Calculated properties

crystal, symmetry, functional, remark, result
LiAlTe2, P-3m1, PBEsol, -, reciprocal of the direction-averaged inverse hole effective mass 0.335 m0; Voigt–Reuss–Hill shear modulus 23.30 GPa; E_VRH 58.74 GPa; C11 91.12 GPa; C12 34.18 GPa
CsAuZnSe₂, Cmme, r2SCAN, -, reciprocal of the direction-averaged inverse hole effective mass 0.717 m0
B₂SiGe₃P₂, C2, r2SCAN, -, "reciprocal of the direction-averaged inverse hole effective mass 0.232 m0; highest zone-center phonon frequency of the computed cell 729.8 cm^-1; E_mix (ref. BSi₂P and BGe₂P, both I4̄2d) 1.237 meV/atom"
AlIn₂GaS₂Se₄, P1, r2SCAN+D3(BJ)-ATM, -, reciprocal of the direction-averaged inverse hole effective mass 1.259 m0
InSc₃SeTe₅, R3m, vdW-DF2, doubtful: the gap is so narrow that the bands may be inverted, reciprocal of the direction-averaged inverse hole effective mass 0.537 m0
MgZnSeTe, Cc, AK13, -, reciprocal of the direction-averaged inverse hole effective mass 0.624 m0
CdGe₂ZnO₄, Pm, SCAN+rVV10, doubtful, reciprocal of the direction-averaged inverse hole effective mass 1.046 m0
Tl₂HfBr₂I₄, C2/m, TASK, -, reciprocal of the direction-averaged inverse hole effective mass 1.249 m0
ordered RbCl₀.₂₅Br₀.₇₅, Pm3̄m, r2SCAN, -, reciprocal of the direction-averaged inverse hole effective mass 1.563 m0
CdScAsS, R3m, AM05, -, reciprocal of the direction-averaged inverse hole effective mass 1.565 m0
Na₂CdSiS₃Te, Cm, PBEsol, -, reciprocal of the direction-averaged inverse hole effective mass 0.916 m0; Voigt–Reuss–Hill shear modulus 11.67 GPa; E_VRH 31.29 GPa; Poisson's ratio ν_H in the Hill approximation 0.341; longitudinal sound velocity v_l (polycrystalline) 3.745 km s⁻¹
BeInAlTeSe₃, P1, r2SCAN, doubtful, reciprocal of the direction-averaged inverse hole effective mass 0.450 m0